Computed values

Compound, Space group, Case, Theory, Result
Na2CaP2O7 (sodium calcium pyrophosphate), "P-1, #2", "neutral missing sodium atom (4-fold site), 48-atom cell", r²SCAN, calculated largest energy gap near the Fermi level 5.775 eV; calculated gap between the highest occupied and lowest unoccupied levels 0.000 eV
weberite strontium pyroantimonate, -, "neutral missing oxygen atom (site 1 of 3), 44-atom cell, from the pure elements", HSE06, formation enthalpy 4.22 eV
TiW2, "I4/mmm, #139", "neutral interstitial oxygen atom, 27-atom cell, W-rich", GGA-PBEsol, formation enthalpy -2.06 eV
Ru4IrNiAl6, "P4mm, #99", "neutral antisite ruthenium on the aluminum sublattice (site 2 of 6), 48-atom cell, from the pure elements", r²SCAN, formation enthalpy 2.66 eV